First-principles data

CdZnTeSe (R3m)
functional: phonons at Γ and the response to a field (r2SCAN+rVV10)
total (electronic + ionic) dielectric constant passed to AMSET: 10.1
ħω_po: 25 meV

AgHg2BSe4 (I-4)
functional: r2SCANh
calculated band gap: 0.62 eV

lanthanum yttrium oxide La3YO (Pm-3m)
functional: isotropic Eliashberg theory in r2SCAN
isotropic Eliashberg Tc (r2SCAN, SOC-corrected where applicable): 1.1 K

sodium tantalum nitride NaTaN2 (R-3m)
functional: G0W0 with the Bethe-Salpeter equation (from r2SCAN)
lowest direct excitonic transition energy from G₀W₀ and the Bethe–Salpeter equation: 2.75 eV
calculated excitonic binding energy entering the optical bandgap: 0.19 eV